1. amorphous InGaZnO4 (cooled at 3 K/ps), O atom (bonded to 1 In and 2 Ga; to 2 In and 2 Ga without the defect; 2.72 Å from the defect) at an O vacancy holding one H (charge -1; as H on metal; the missing O was bonded to 1 In, 1 Ga and 2 Zn; nearest metals Zn at 1.3 Å, Ga at 1.9 Å, Zn at 1.9 Å, In at 2.6 Å and Ga at 3.2 Å): HSE06 on r2SCAN geometries (remark: such values missed their lab check; a learned potential made the glass; it may ionize in a larger cell; metals trap two of the electrons, and in HSE06 such forms are almost never as stable as charge +1) C_Q(¹⁷O) -5.25 MHz
2. zinc-blende GaP (F-43m), Cr on Ga's site, charge 0, spin 3/2, about C3v symmetry, nucleus: P with 3 Ga at 2.35 to 2.38 Å and 1 Cr at 2.36 Å, 2.36 Å from the atom with the most spin, mean of 3 alike: r2SCAN on HSE06 geometries (remark: the isotropic part lacks core polarization) isotropic ³¹P hyperfine coupling constant -57.5 MHz, ³¹P dipolar HFC A_dip (A∥ = A_iso + 2A_dip) -11.0 MHz
3. amorphous gallium zinc oxide with an atomic Ga:Zn ratio of 2:1, O atom (bonded to 1 Ga and 2 Zn; 2.79 Å from the defect) at an O vacancy holding one H (charge +1; as H on metal; the missing O was bonded to 2 Ga and 2 Zn; nearest metals Ga at 1.7 Å, Ga at 2.2 Å, Zn at 2.5 Å, Zn at 2.5 Å and Zn at 2.9 Å): HSE06 on r2SCAN geometries (remark: such values missed their lab check; a learned potential made the glass) C_Q(¹⁷O) 5.43 MHz
4. single aluminum adatom at a close-packed step of Ir(100): DFT-PBEsol (remark: the same calculation in r2SCAN+rVV10 missed its lab check on metal adatoms) energy change on adsorbing a free atom at the step's foot (negative if bound) -6.193 eV
5. Ga2O3 (amorphous), Ga atom (neighbours O at 1.86, 1.88, 1.88 and 1.90 Å; nearest metal Ga at 2.89 Å; 4.12 Å from the defect) at an O vacancy with one H 2.1 Å away (charge 0; as H on metal; the missing O was bonded to 2 Ga; the metals nearest to the vacant site are Ga at 1.2 Å, Ga at 2.2 Å, Ga at 3.2 Å, Ga at 3.5 Å and Ga at 3.5 Å): HSE06 on r2SCAN geometries (remark: a learned potential made the glass; this form is never the stable one in HSE06) s-channel spin population in the atom's projector augmented-wave sphere 0.004 electrons, p-orbital spin population in the atom's PAW sphere 0.004 electrons, d component of the site-projected spin magnetisation (PAW sphere) 0.000 electrons
6. second transition state for In–As bond cleavage in In(OH)2(H2O)-AsH2 (InAs cluster model) by HF in aqueous solution, no further explicit waters, etchant at 1 mol/L, a path on which the metal first binds the new group; at this point: In-F forms and H transfer: B3LYP-D4/C-PCM In(central)–As(leaving) bond length 2.630 Å, magnitude of the imaginary wavenumber 116 1/cm, d(In–F) of the forming bond 2.728 Å, ∠(forming bond, bond to LG) 81 °
7. Ge(111) terminated with one H per outermost Ge atom, etch step I(g) → I (on its neighbour Ge), with the surface's Ge-Ge parted (the first reaction of I• near the Ge-Ge back bond of (*Ge)GeI3; once the site has reacted with 2 HI), 1.25 nm² surface cell: r2SCAN+rVV10 (remark: its electronic state is in doubt) d(Ge–I) of the new bond in the product 2.60 Å
8. wurtzite gallium nitride (#186), complex of gallium-site boron and the nitrogen self-interstitial, charge 0, Cs symmetry, local vibrational mode: the 7th highest of 10, in a phonon gap: DFT (r2SCAN) (remark: its lab check passed, but had no case like this) harm. freq. 470 1/cm, localised-mode wavenumber in the harmonic approximation for ¹⁵N rather than ¹⁴N on the defect's N site 466 1/cm, mode wavenumber in the harmonic approximation (defect B as B-10 rather than B-11) 472 1/cm
9. Nb at the Cu/TiN coincidence phase boundary with (111) planes facing each other and Ti-terminated TiN, solute coverage 1 atom per 0.66 nm², 4:3 coincidence cell, 30° rotation, TiN strained -2.4% and -2.4%: DFT-PBEsol (remark: the same calculation in r2SCAN missed its lab check; an idealized interface, with no sites tried inside the TiN; the conductor would break within itself first) Rice-Wang ΔW_sep per solute, solute retained on the cleaved TiN surface (< 0 embrittling) 1.21 eV
10. HF/α-Al2O3(1-102) adsorption system (4.1 molecules nm⁻², initially clean surface), 1.22 nm² surface cell: r2SCAN+rVV10 (remark: from a provisional projection) pre-modification mean ICOHP of the back bonds to O that survive, at surface Al that becomes bonded to 1 added F -5.00 eV, final-state average ICOHP of the unbroken back bonds to O of surface Al atoms having 1 added F neighbors -4.16 eV
11. beta-silicon nitride, complex of silicon-site boron and silicon-site magnesium, minimum-energy configuration at every charge state: hybrid DFT (HSE06) (remark: the supercell may bias an open shell's anisotropy; not checked against measurements) algebraically smallest eigenvalue of Pij, the elastic dipole tensor, in the -2 charge state with EF at the valence-band edge (positive if the crystal expands) 0.9 eV, intermediate principal value of the elastic dipole tensor (positive = expansive) for charge state -2, Fermi level at the VBM 5.3 eV, most positive principal value of the elastic dipole tensor for charge state -2, Fermi level pinned at the VBM (positive for an expansive defect) 8.6 eV
12. α-cristobalite SiO2(101) surface with 4.9 single silanol groups per nm², band of the Si-O stretch of O bonded to Hf and Si (mixed with the Hf-O stretch of O bonded to Hf and Si; one mode per cell) at the reacting site after the step O-HfBr3* + H2S → O-HfBr2(SH)* + HBr (earlier: HfBr4 binds at O-H and loses Br as HBr), cell area 1.6 nm²: DFT-PBEsol (remark: not checked against measurements; the product may have lower forms; rough, from few k-points) IIR per cell (in-plane, x + y) 170 km/mol